First-principles data

DFT-r2SCAN run on V5WRu4 (P4/mmm), (110) surface, 4.2 Å film finished: nearest-neighbor distance averaged over all atoms = 2.433 Å, film thickness t from the outermost nuclear positions = 2.031 Å, closest atom–atom distance = 2.396 Å
DFT-r2SCAN run on Al2 Rh1 Ru1(110) surface (Fm-3m), 8.4 Å film finished: nearest-neighbor distance averaged over all atoms = 2.550 Å, film thickness t from the outermost nuclear positions = 6.262 Å, closest atom–atom distance = 2.529 Å
DFT-PBEsol run on neodymium dioxide(010) surface (C2/m), 8.0 Å film finished: nearest-neighbor distance averaged over all atoms = 1.979 Å, film thickness t from the outermost nuclear positions = 5.995 Å, closest atom–atom distance = 1.468 Å
HSE06+D3 run on Br6 Sn1 Zr1 (C2/m), sheet, 2 layers finished: nearest-neighbor distance averaged over all atoms = 2.664 Å, thickness d from the bottommost to the topmost atom = 9.751 Å, mean interlayer d-spacing = 6.015 Å